Task: estimate the DFT (r2SCAN) result for Hf substituting for Nb in KNbO3 in Fd-3m (1 in 8).
Answer: unit-cell parameter a 10.63 Å, average bond length at the dopant site (6 nearest neighbors) 2.074 Å and relative variation of the volume per atom 1.280 %

Q: What does hybrid DFT (HSE06) give for the (11-20) surface of CoNi2Cu in R-3m (4.9 Å film)?
A: The work function is 4.18 eV.

Q: What does v2-sregTM give for a neutral carbon-on-nitrogen antisite defect in hexagonal Ta2CN in P-6m2, No. 187 (32-atom simulation cell)?
A: The density of states N(E) averaged over approximately EF ± 0.4 eV is 0.546 states/eV per atom.

Task: estimate the DFT (PBEsol) result for a tin-for-indium substitution (site 3 of 3) in tetragonal ordered In0.75Ga0.25As in P-4m2, No. 115 (substituted fraction x = 1/12) (remark: doubtful).
Answer: substitutional energy 0.67 eV

Q: What does DFT (r2SCAN) give for hexagonal SnZrScC in P-6m2, No. 187?
A: The formation energy from the elements is -0.88 eV per atom.

Task: estimate the DFT (PBEsol) result for a nickel-for-cobalt substitution in rhombohedral CoLa in R-3m, No. 166 (substituted fraction x = 1/14).
Answer: substitutional energy -0.31 eV

Q: What does DFT (PBEsol) give for a sulfur-for-oxygen substitution in Al2CuO4 spinel (substituted fraction x = 1/16)?
A: The density of states N(E) averaged over approximately EF ± 0.4 eV is 0.481 states/eV per atom, the spin polarization near the Fermi level is -38.47 %, the net spin magnetic moment per cell is 2.004 μB and the largest atomic spin magnetic moment is 0.544 μB.

Task: estimate the DFT (r2SCAN) result for the (100) surface of AlB2PAs2 in Imm2 (7.0 Å film).
Answer: calculated minimum direct band gap 0.789 eV

Q: What does DFT (PBEsol) give for the (110) surface of Sr2SnO4 in Cmce (13.0 Å film)?
A: The IP is 5.32 eV.

Task: estimate the DFT (PBEsol) result for the (100) surface of KLiZnTe2 in I-4m2 (13.0 Å film).
Answer: E_vac − E_CBM 2.97 eV

Task: estimate the DFT (PBEsol) result for hexagonal AuCaSb(11-20) in P63mc, No. 186 (film thickness 7.0 Å).
Answer: calculated energy gap 0.25 eV

Q: What does DFT (r2SCAN) give for orthorhombic Ga2InPd8(001) in Immm, No. 71 (film thickness 6.1 Å)?
A: The work function is 4.91 eV.

Q: What does r²SCAN-L give for a copper-for-ruthenium substitution (site 2 of 5) in trigonal Ni3Ru5 in P3m1, No. 156 (20% Cu-doped)?
A: The spin polarization near the Fermi level is -19.02 %, the net spin magnetic moment per cell is 1.127 μB and the largest atomic spin magnetic moment is 0.517 μB.

Q: What does DFT (r2SCAN) give for orthorhombic NbTiSi in Ima2, No. 46?
A: The density of states N(E) averaged over approximately EF ± 0.4 eV is 0.603 states/eV per atom and the Ti2Si–Nb2Si mixing energy (I4/mcm endmembers as reference) is -24.89 meV/atom.

Q: What does vdW-DF2 give for the (100) surface of Zr3SnN in Cmcm (3.4 Å film)?
A: The density of states N(E) averaged over approximately EF ± 0.2 eV is 0.939 states/eV per atom.

Q: What does HSE12 give for orthorhombic Au4MgBa2Ge3 in C222, No. 21?
A: The density of states N(E) averaged over approximately EF ± 0.4 eV is 0.331 states/eV per atom.

Q: What does hybrid DFT (HSE06) give for a neutral missing palladium atom (site 2 of 2) in monoclinic AuPd3Te8 in C2/m, No. 12 (36-atom supercell, referenced to the pure elements) (remark: doubtful: it includes the strain energy of another functional's geometry)?
A: The formation enthalpy is 1.68 eV.

Task: estimate the DFT (r2SCAN) result for a neutral copper interstitial in monoclinic SnCuScS3 in P21/m, No. 11 (36-atom simulation cell) (remark: doubtful: the cells may differ in a second way, such as a distortion that only some of them made, so their differences needn't come from the stated change).
Answer: calculated widest band gap in the vicinity of the Fermi level 1.207 eV and calculated energy gap between occupied and unoccupied states 0.000 eV

Task: estimate the DFT (PBEsol) result for tetragonal InAu2Mg3(101) in P4/mmm, No. 123 (film thickness 9.4 Å).
Answer: surface energy σ 1.02 J/m²

Task: estimate the DFT (PBEsol) result for monoclinic TaTiO4(001) in P2/c, No. 13 (film thickness 5.0 Å) (remark: doubtful).
Answer: surface energy σ 1.16 J/m²

Q: What does HISS give for the (11-20) surface of CoPt2Ni in R-3m (8.0 Å film) (remark: doubtful: it includes the strain energy of another functional's geometry)?
A: The surface energy σ is 2.09 J/m².

Task: estimate the MACE-MPA-0 (machine-learned potential) result for a neutral Y-on-Au antisite (next to 4 Al, 5 Au and 1 Y) in YAu8Al4 in P-1 (26-atom cell, from the pure elements).
Answer: formation enthalpy -1.13 eV

Task: estimate the PET-OMAD-S (machine-learned potential) result for cubic AlCu12Ge3 in Im-3m, No. 229.
Answer: transverse sound velocity vt of the polycrystalline aggregate 2.108 km s⁻¹ and Debye temperature from elastic constants 307.4 K

Task: estimate the DFT (r2SCAN) result for a lead-for-magnesium substitution in orthorhombic AlPd5Mg2 in Pbam, No. 55 (substituted fraction x = 1/8).
Answer: unit-cell parameter a 5.473 Å, cell parameter along the b axis 10.70 Å, lattice parameter c 4.143 Å, average bond length at the dopant site (12 nearest neighbors) 2.861 Å and relative variation of the volume per atom 1.777 %

Q: What does HSE06+D3(BJ) give for a sheet of HfTaNb2S8 in C2/m (1 layer)?
A: The density of states N(E) averaged over approximately EF ± 0.2 eV is 0.269 states/eV per atom.

Task: estimate the DFT (r2SCAN) result for YAl2In3Te6 in C2/m.
Answer: formation energy from the elements -0.58 eV per atom

Q: What does DFT (PBEsol) give for Bi substituting for Ag in SrAg3Se3 in R-3 (1 in 12)?
A: The substitutional energy is -0.63 eV.

Task: estimate the optPBE-vdW result for monoclinic PdPtTe2Se2(010) in Pc, No. 7 (film thickness 6.5 Å).
Answer: IP 5.19 eV

Q: What does hybrid DFT (HSE06) give for hexagonal Bi2FeZr3Hf3 in P-62m, No. 189?
A: The bulk modulus K is 119 GPa.

Q: What does PET-MAD-S 1.6 (machine-learned potential) give for a neutral molybdenum-on-tantalum antisite defect (next to 2 Mo, 2 Ta and 4 W) in orthorhombic Mo2W3Ta3 in Amm2, No. 38 (32-atom supercell, referenced to the pure elements)?
A: The formation enthalpy is 0.05 eV.

Q: What does mBEEF give for tetragonal AlNaPo2(101) in I4/mcm, No. 140 (film thickness 8.0 Å)?
A: The IP is 5.11 eV.

Q: What does r²SCAN+D3(BJ)-ATM give for the (010) surface of YScGe2 in Pmc21 (11.1 Å film)?
A: The surface energy σ is 1.71 J/m².